Computed values

Compound	Space group	Case	Functional	Remark	Result
Mg2InMoO6	P1, #1	-	r²SCAN+U and HSE06	signs depend on the cell's orientation	piezoelectric constant d11 0.4 pC/N; piezoelectric constant d12 1.9 pC/N; piezoelectric constant d13 0.4 pC/N; piezoelectric constant d14 -0.3 pC/N; piezoelectric constant d15 11.1 pC/N; piezoelectric constant d16 -5.8 pC/N
potassium yttrium tungstate (KYW2O8)	C2/c, #15	CB electrons	HSE06 with spin–orbit coupling	-	maximum PF/τ at 300 K 12 ×10¹⁰ W/(m K² s); maximum PF/τ at 600 K 20 ×10¹⁰ W/(m K² s); maximum PF/τ at 900 K 23 ×10¹⁰ W/(m K² s)
Ta2RuPtSn2	I-42d, #122	-	r2SCAN meta-GGA	-	cV(298 K) 0.159 kJ/(kg K)
strontium magnesium fluoride (SrMgF4)	Cmc2_1, #36	hole carriers	r²SCAN with spin–orbit coupling	The holes are so heavy that they may hop rather than move in bands, which the calculation assumes	Seebeck coefficient S at T = 600 K and doping concentration 1e+18 cm⁻³ 858 μV K⁻¹; Seebeck coefficient S at T = 600 K and doping concentration 1e+19 cm⁻³ 660 μV K⁻¹; Seebeck coefficient S at T = 600 K and doping concentration 1e+20 cm⁻³ 462 μV K⁻¹; Seebeck coefficient S at T = 600 K and doping concentration 1e+21 cm⁻³ 264 μV K⁻¹
vanadium pentoxide (V2O5)	Cc, #9	-	r²SCAN with spin–orbit coupling	-	relaxation-time-normalized electrical conductivity of the undoped crystal along its most conductive axis at 900 K 0.00013 ×10¹⁸ per Ω m s; second-largest eigenvalue of the σ/τ tensor at zero doping and 900 K 5.2e-05 ×10¹⁸ per Ω m s; undoped conductivity-to-relaxation-time ratio in the third most conductive principal direction at 900 K 3.4e-05 ×10¹⁸ per Ω m s
La5AgSe8	I-4	holes	HSE06 with spin–orbit coupling	-	Seebeck coefficient S at T = 300 K and doping concentration 1e+18 cm⁻³ 631 μV K⁻¹; Seebeck coefficient S at T = 300 K and doping concentration 1e+19 cm⁻³ 433 μV K⁻¹; Seebeck coefficient S at T = 300 K and doping concentration 1e+20 cm⁻³ 240 μV K⁻¹; Seebeck coefficient S at T = 300 K and doping concentration 1e+21 cm⁻³ 71 μV K⁻¹
CaBiGaB2O7	Cmm2, #35	-	r2SCAN meta-GGA	without LO-TO splitting	highest optical phonon frequency at Γ 1094 cm⁻¹
MnSn(BO3)2	R-3	at 600 K	r²SCAN+U	-	grain-interior phonon thermal conductivity parallel to a at 100 nm grain size 4.7 W m-1 K-1; lattice thermal conductivity along the b axis within a single 100 nm grain 4.7 W m-1 K-1; c-axis lattice thermal conductivity of a single 100 nm grain 2.8 W m-1 K-1
Sr2VN3	Cmce	electrons	HSE06 with spin–orbit coupling	-	maximum PF/τ at 300 K 6.3 ×10¹⁰ W/(m K² s); maximum PF/τ at 600 K 16 ×10¹⁰ W/(m K² s); maximum PF/τ at 900 K 24 ×10¹⁰ W/(m K² s)
bismuth telluride (Bi2Te3)	C2/m, #12	-	HSE06 with spin–orbit coupling	-	Seebeck coeff. (intrinsic, 3rd most conductive direction, 300 K) 98 μV K⁻¹; Seebeck coeff. (intrinsic, 3rd most conductive direction, 600 K) 56 μV K⁻¹; Seebeck coeff. (intrinsic, 3rd most conductive direction, 900 K) 30 μV K⁻¹
K2Zr(IO3)6	R-3, #148	at 300 K	r2SCAN meta-GGA	-	phonon frequency below which 50% of the heat is carried for a grain size of 100 nm 44 cm⁻¹; phonon frequency below which 90% of the heat is carried for a grain size of 100 nm 253 cm⁻¹
Ba6Mg23	Fm-3m, #225	-	r2SCAN meta-GGA	-	one-dimensional rms displacement of Ba atoms at 298 K 0.128 Å; one-dimensional rms displacement of Mg atoms at 298 K 0.130 Å
Mg3Mn2O8	Cmce, #64	at 600 K	r²SCAN+U	-	lattice thermal conductivity κL in the a direction 4.5 W m-1 K-1; κ_lat (b axis) 4.0 W m-1 K-1; lattice thermal conductivity along [001] 4.9 W m-1 K-1
Sr6YGa(BO3)6	R-3, #148	-	r2SCAN meta-GGA	without LO-TO splitting	highest optical phonon frequency at Γ 1321 cm⁻¹
KNaPrTaO5	P4/nmm, #129	at 300 K	r2SCAN meta-GGA	-	cubic anharmonicity of the forces at classical thermal amplitudes as a percentage of the harmonic term 16; four-phonon percentage of the total scattering rate of heat-carrying phonons 12; tunnelling contribution as a percentage of thermal conductivity 12
Sr3P3N7	P2/c, #13	hole carriers	r²SCAN with spin–orbit coupling	-	Seebeck coefficient S at T = 600 K and doping concentration 1e+18 cm⁻³ 723 μV K⁻¹; Seebeck coefficient S at T = 600 K and doping concentration 1e+19 cm⁻³ 524 μV K⁻¹; Seebeck coefficient S at T = 600 K and doping concentration 1e+20 cm⁻³ 326 μV K⁻¹; Seebeck coefficient S at T = 600 K and doping concentration 1e+21 cm⁻³ 133 μV K⁻¹